Formula	System	Theory	Remark	Distance from the attacked Ge to the leaving O [Å]	Distance from the attacked Ge to the molecule's Cl [Å]	Distance from the molecule's Cl to the transferred H [Å]	Distance from the leaving O to the transferred H [Å]
vitreous GeO2	reaction Ge-O + HCl → Ge-Cl + H-O of one molecule with one Ge-O bond, product structure from scission of a representative 1.74 Å bond in a 126° Ge–O–Ge bridge, target Ge originally bound to 4 O, departing O to 2 Ge	r2SCAN+rVV10	a learned potential made the glass; the attacked bond doesn't fully break	2.01	2.30	2.39	0.98